Simulation summary

| formula | space group | functional | result | expt. |
|---|---|---|---|---|
| monoclinic Cs2NbO6Sb | P21/m, monoclinic | r2SCAN | volumetric mass density 4.73 g/cm3; ΔE vs. competing phases 24 meV per atom; atomisation energy per atom 4.93 eV per atom | - |
| monoclinic Cr3InS6 | C2/m, monoclinic | r²SCAN+rVV10 | volumetric mass density 4.10 g/cm3; atomisation energy per atom 4.16 eV per atom | - |
| trigonal K2Li5Sb2 | P-3m1, trigonal | PBEsol | volumetric mass density 2.39 g/cm3; DOS(EF) 0.16 per eV per atom | - |
| MoO3 | R3c | r2SCAN | volumetric mass density 4.44 g/cm3; ΔE vs. competing phases 14 meV per atom; atomisation energy per atom 5.59 eV per atom | MoO3 (Pnma): density = 4.632 g/cm³; MoO3 (rhombic, Pnma): cohesive energy = 5.5367 eV per atom (0 K) |
| alpha-MoTe2 | - | rev-vdW-DF2 | volumetric mass density 7.66 g/cm3; ΔE vs. competing phases -77 meV per atom | density = 7.78 g/cm³ (hexagonal, powder, theoretical density from lattice constants) |
| monoclinic Ag2Sb2Sr | C2/m, monoclinic | PBEsol | volumetric mass density 7.16 g/cm3; DOS(EF) 0.18 per eV per atom | - |
| trigonal O3SeTl2 | P-3, trigonal | r²SCAN+rVV10 | volumetric mass density 7.43 g/cm3; atomisation energy per atom 3.56 eV per atom | - |
| rhombohedral Co3NiZr2 | R-3m, rhombohedral | r2SCAN | volumetric mass density 8.26 g/cm3; ΔE vs. competing phases 36 meV per atom; atomisation energy per atom 5.30 eV per atom; DOS(EF) 0.86 per eV per atom | - |
| hexagonal HoPbPd | P-62m, hexagonal | r2SCAN | volumetric mass density 11.85 g/cm3; ΔE vs. competing phases -39 meV per atom; DOS(EF) 0.36 per eV per atom | - |
| tetragonal BeIn2Te4 | I-4, tetragonal | r²SCAN+rVV10 | volumetric mass density 5.62 g/cm3; atomisation energy per atom 3.18 eV per atom | - |
| hexagonal F2Pb | P-62m, hexagonal | r2SCAN | volumetric mass density 8.75 g/cm3; ΔE vs. competing phases 19 meV per atom; atomisation energy per atom 4.06 eV per atom | F2Pb (phase not stated): density = 8.24 g/cm³ (293 K, one of two values), cohesive energy = 3.51 eV per atom (heats of formation) |
| orthorhombic H3Na3O2 | Imm2, orthorhombic | PBEsol | volumetric mass density 1.95 g/cm3 | - |
| α-GeSe | - | optB86b-vdW | volumetric mass density 5.32 g/cm3; DOS(EF) 0.004 per eV per atom | density = 5.52 g/cm³ (orthorhombic) |
| orthorhombic BF4Rb | Imm2, orthorhombic | r2SCAN | volumetric mass density 2.91 g/cm3 | - |
| tetragonal AgS2Y | I41md, tetragonal | r2SCAN | volumetric mass density 4.92 g/cm3; ΔE vs. competing phases 22 meV per atom | - |
| NaAlTe2 | I4/mcm | r²SCAN+rVV10 | volumetric mass density 4.42 g/cm3; ΔE vs. competing phases -5 meV per atom; atomisation energy per atom 3.28 eV per atom | - |